DFT results

compound  system  method  remark  result
surface-bound CH2NCH2 on aluminum-terminated Ni2Al3(10-11)  -  optB88-vdW//rev-vdW-DF2  the same calculation in rev-vdW-DF2 missed its lab check  E_form (ref. CH4(g), NH3(g), H2(g)) 1.13 eV
atomic H adsorbed on Ni/Si-terminated NiSi(111) precovered with 1.7 CH2CHCH2 per nm²  1.16 nm² cell  RPBE//rev-vdW-DF2  the same calculation in rev-vdW-DF2 missed its lab check on clean surfaces  formation energy referenced to gas-phase H2 -0.52 eV; E_ads − E_ads(clean surface), positive if weaker 0.01 eV
atomic Al adsorbed on Al/Ru-terminated RuAl(110)  -  optB88-vdW//rev-vdW-DF2  the same calculation in rev-vdW-DF2 missed its lab check  formation energy with solid elemental Al as reference -0.93 eV
Cl interstitial in amorphous Ga-Zn-O (Ga:Zn = 2:1)  at a site where it rests at charge -1 as a chloride ion, with Cl bonded to Zn at 2.25 Å, Ga at 2.55 Å, Fermi level at the conduction band minimum, against ½Cl2  HSE06 (relaxed in HSE06)  a learned potential made the glass; not checked against measurements; one site in one model; includes a lasting rearrangement of the glass  defect formation energy, q = -1 -1.23 eV
Zr(C2H4)CpCl2 adsorbed on Al-terminated D023-ZrAl3(110)  -  optB88-vdW//rev-vdW-DF2  the same calculation in rev-vdW-DF2 missed its lab check  formation energy taking Zr(s), CH4(g), HCl(g) and H2(g) as the reference states 1.54 eV
TiO(CH3CH(CH3)O) on TiN(100) terminated by both N and Ti  -  RPBE//rev-vdW-DF2  the same calculation in rev-vdW-DF2 missed its lab check  formation energy taking Ti(s), CH4(g), H2O(g) and H2(g) as the reference states 0.47 eV
vacant C site near the interface of SiO2 on 4H-SiC(11-20)  0.7 Å into the 4H-SiC from interface 1, at a site bonded to 4 Si, Fermi level at the VBM of 4H-SiC, against graphite  r²SCAN  one site in one model; includes a wider rearrangement of the stack; not checked against measurements  formation energy (q = +1) 1.38 eV; formation energy (q = -1) 4.62 eV; formation energy (q = -2) 7.20 eV
interstitial H near the interface of pseudomorphic Ge on Si(001)  4.1 Å into the Si from interface 1, bonded to 2 Si at charge +1, bonded to 1 Si at charge -1, Fermi level at the VBM of Ge, against H2 molecules  HISS  one site in one model; its depth differs with its charge; not checked against measurements  formation energy (q = +1) 1.69 eV
V_O near an interface of HfO2/SiO2/Si(001)  0.9 Å into the amorphous HfO2 from interface 3, the second interface of SiO2 with HfO2, at a site bonded to 2 Hf + 1 Si, Fermi level at the VBM of Si, against O2 molecules  r²SCAN  one site in one model; includes a wider rearrangement of the stack; its rebonding leaves an atom further out short of a bond; not converged with the cell's size; a lower structure may be missing; not checked against measurements  formation energy (q = +2) 5.17 eV
self-trapped holes (a peroxide at charge +2) in amorphous In-Ga oxide (In:Ga = 1:5)  mean over sites at the top of the valence band, Fermi level at the conduction band minimum, against the perfect film  r²SCAN  a learned potential made the glass; not checked against measurements, and a related check on crystals missed  defect formation energy, q = +2 3.78 eV
H interstitial near the Si(001) interface with HfO2  0.1 Å into the amorphous HfO2 from interface 2, the lower (001) face of Si against HfO2, bonded to 2 Si at charge +1, bonded to 1 Si at charge -1, Fermi level at the VBM of Si, against H2 molecules  HISS  one site in one model; its rebonding leaves an atom further out short of a bond; not checked against measurements  formation energy (q = 0) 0.92 eV
one incorporated water molecule, molecular or as an OH pair, in amorphous Ga-Zn-O with atomic ratio Ga:Zn = 1:2  mean over sites beside voids, Fermi level at the conduction band minimum, against water vapour  HISS  a learned potential made the glass; not checked against measurements, and a related check on crystals missed; without dispersion  formation energy, charge 0, as two hydroxyls -1.25 eV; formation energy of the undissociated molecule at charge 0 -0.74 eV
interstitial oxygen near the interface between amorphous Al2O3 and bixbyite In2O3(001)  0.0 Å into the amorphous Al2O3 from interface 2, bonded to 2 Al + 1 O at charge +2, bonded to 4 In at charge -2, Fermi level at the VBM of bixbyite In2O3, against O2 molecules  HSE  one site in one model; its depth differs with its charge; not checked against measurements  formation energy (q = -1) 4.45 eV
H interstitial near the interface of pseudomorphic Al0.5Ga0.5N with GaN(0001)  5.1 Å into the GaN from interface 2, the N face, (000-1), of GaN against Al0.5Ga0.5N, bonded to 1 N at charge +1, bonded to 3 Ga at charge -1, Fermi level at the VBM of GaN, against H2 molecules  HSE  one site in one model; not checked against measurements  formation energy (q = 0) 3.02 eV; formation energy (q = -1) 5.03 eV
CHOH on MeCp-covered Rh(211) (MeCp coverage 1.7 nm⁻²)  1.78 nm² cell  RPBE//rev-vdW-DF2  the same calculation in rev-vdW-DF2 missed its lab check on clean surfaces; the layer has a lower arrangement that the search missed  E_form (ref. CH4(g), H2O(g), H2(g)) 1.33 eV
vacant O site in amorphous Ga–Zn oxide (Ga:Zn = 1:1)  mean over 5 sites with 2 Ga + 2 Zn around the O site, Fermi level at the conduction band minimum, against ½O2  HSE  a learned potential made the glass; not checked against measurements  defect formation energy, q = +2 4.61 eV